DFT results

amorphous Ga-Zn oxide (Ga:Zn = 1:2), O atom (bonded to 2 Ga and 1 Zn; to 3 Ga without the defect; 1.59 Å from the defect) at an O vacancy (charge +2; the missing O was bonded to 1 Ga and 2 Zn; nearest metals Zn at 2.0 Å, Ga at 2.0 Å, Zn at 2.2 Å, Ga at 3.2 Å and Zn at 3.2 Å) by LAK on r2SCAN geometries (remark: such values missed their lab check; a learned potential made the glass; includes a lasting rearrangement of the glass) → quadrupole coupling C_Q of ¹⁷O 5.55 MHz
clean W(110), C atom (in C2H6Ga; bonded to 3 H and Ga) of the adsorbed product of the step GaMe3 → GaMe2* + Me*, 0.88 nm⁻² coverage by RPBE ΔSCF on r2SCAN+rVV10 geometries (remark: not checked against measurements; the product may have lower forms) → core-level C 1s binding-energy shift (relative to C bonded to 3 H and Ga in gaseous GaMe3, after adding the adsorbate-free surface's work function) -1.36 eV
tetragonal SrTiO₃ (I4/mcm, no. 140), point defect Ru_Ti, total magnetization (μB): 3 for q = +1, 2 for q = 0 by DD-r2SCAN (remark: the carrier changes its orbital on the way; depends on the cell's size; may include a distortion of the host itself; such barriers missed their lab check, and real ones can be far lower) → Marcus capture barrier (electron capture at charge +1) 0.14 eV, classical capture barrier from the configuration-coordinate curves (hole capture at charge 0) 0.51 eV, Marcus capture barrier (hole capture at charge 0) 0.45 eV
β-Ga₂O₃, Fe_Ga-Hᵢ associate, charge 0, spin 2, on the Ga site with 6 O at a mean 2.00 Å, about C1 symmetry, nucleus: Ga with 4 O at 1.81 to 1.86 Å, 3.38 Å from the atom with the most spin by PBEsol on HSE06 geometries → quadrupole coupling eQVzz/h of ⁶⁹Ga 16.3 MHz, net spin on the atom (in its Voronoi cell) 0.007 electrons
amorphous Si₃N₄ surface terminated with 4.3 NH₂ and 4.3 NH per nm², etch step (*N)SiF3 + HF(g) → *NH + SiF4(g) (HF breaking the last Si-N back bond, with a neighbouring group of the surface as the proton's relay; once the site has reacted with 2 HF), initial coordination shell of the reacting Si: 3 F at 1.57, 1.58 and 1.59 Å plus 1 N at 1.68 Å, scissile bond 1.68 Å, supercell area 1.16 nm² by r2SCAN+rVV10 (remark: its edge-sharing tetrahedra may be unusually reactive; one patch of a glass that a learned potential made; one site of one small amorphous model; the reference surface relaxed to a lower form; the surface is metastable, as it has a lower form) → zero-point correction to the reaction energy (from the separated reactants to the separated products) 0.08 eV
interstitial H near the interface of Si3N4 on the polar faces of GaN, 4.9 Å into the GaN from interface 2, the N face, (000-1), of GaN against Si3N4, bonded to 1 N at charge +1, bonded to 3 Ga at charge -1 by r2SCAN meta-GGA (remark: one site in one model; a metastable level in HSE06; the same calculation in HSE06 missed its lab check) → transition level above valence band of GaN (0/-1) 1.48 eV
monoclinic ZrO₂ (P2₁/c, no. 14), Hf_Zr-Oᵢ associate, charge +2, atom: Zr with 8 O at 2.05 to 2.29 Å, 2.3 Å from the defect by HSE06 ΔSCF on r2SCAN geometries (remark: such values missed their lab check, which had only other elements) → core-level Zr 3d binding-energy shift (relative to the perfect crystal) 0.71 eV
CH₃OH* → CH₂OH* + H* on Ru(101̄5) precovered with 0.6 cymene nm⁻², 1.69 nm² cell, cymene: p-cymene by optB88-vdW//rev-vdW-DF2 (remark: the same calculation in rev-vdW-DF2 missed its lab check on clean surfaces' barriers; the search may have missed a lower arrangement of the layer; any barrier to entering the layer is left out) → energy of the transition state relative to the gas-phase reactant -0.49 eV
oxidative attack of Cl₂ on the Ga–P bond of the Ga(OH)₂(H₂O)–PH₂ cluster model of GaP in water, reactants plus 3 explicit H2O, etchant conc. 1 M, multistep oxidative route by LC-ωPBE-D3(BJ)/SMD//B3LYP-D4 (remark: this method missed its lab check; rough, as its top isn't a saddle; the metal has fewer neighbors than in many solids, so may react far more easily than its film; the metal may hold too few waters; ωB97M-V's barriers on metals are below measured ones) → Gibbs energy barrier at 25 °C (largest rise from the reactants or any minimum reached first) 6.4 kJ/mol, log10 of the Eyring rate per bond in s⁻¹ (25 °C, 1 mol/L of etchant) 11.7
intermetallic Al₃Sc (Pm3̄m, no. 221), L1_2, 2 GPa constant triaxial tension, additional tensile load along [100], other stress components relaxed, stress and strain referenced to the state under hydrostatic tension by r2SCAN meta-GGA (remark: past the first instability in r2SCAN) → strain enthalpy (at 27.5% tensile strain) 362.1 meV/atom, strain enthalpy (at 30% tensile strain) 406.6 meV/atom, strain enthalpy (at 32.5% tensile strain) 450.6 meV/atom, strain enthalpy (at 35% tensile strain) 493.5 meV/atom
gas-phase ligand exchange Hf(N(CH3)2)4 + Al(CH3)2Cl → Hf(N(CH3)2)3Cl + Al(N(CH3)2)(CH3)2 by r2SCAN-D4//ωB97X-D3(BJ) (remark: not checked against measurements) → reaction enthalpy at 298 K -44.9 kJ/mol
the gas-phase protolysis Al(CH3)3 + CH3CH2OH → Al(CH3CH2O)(CH3)2 + CH4 by ωB97X-D3(BJ) → Al-O distance (new bond in the first product) 1.70 Å, Al-O Mayer bond order (new bond in the first product) 1.14, Hirshfeld charge on the Al in the first product 0.61 e, H-C distance (new bond in the second product) 1.10 Å, H-C Mayer bond order (new bond in the second product) 1.00